Calculated properties

Q: What does r2SCAN with a full core hole give for an O atom (neighbours Zn at 2.00 Å (which has 4 O), In at 2.13 Å (5 O), In at 2.19 Å (6 O), In at 2.20 Å (5 O)) in indium zinc oxide (amorphous, 1 In per 2 Zn) (sample 4, generated by quenching, no defect introduced, smeared by 1 eV, energy axis anchored to the peak position measured for ZnO) (remark: such values missed their lab check; a learned potential made the glass)?
A: The photon energy at which the O K-edge absorption cross section first reaches 0.25 Mb is 531.72 eV, the intensity-weighted mean energy of the O K-edge absorption (528–548 eV) is 538.54 eV, the X-ray absorption peak energy E_p (O K edge, 1st of 3 peaks) is 533.3 eV, the energy of the 2nd of 3 maxima in the oxygen K-edge X-ray absorption spectrum is 537.1 eV and the O K-edge absorption peak energy (3rd of 3 peaks) is 539.6 eV.

Task: estimate the r2SCAN+rVV10//rev-vdW-DF2 result for the loss of one Cl atom from adsorbed MoOCl4 to the Mo(321) surface, leaving MoOCl3* and Cl*, at a boron precoverage of 16.2 atoms per nm² (surface cell area 1.11 nm²) (remark: the same calculation in rev-vdW-DF2 missed its lab check on clean surfaces' barriers; the search may have missed a lower arrangement of the layer).
Answer: apparent activation barrier, referenced to the gas-phase reactant -4.00 eV and coverage-induced shift of the transition-state energy from its clean-surface value, both relative to the gas phase 3.54 eV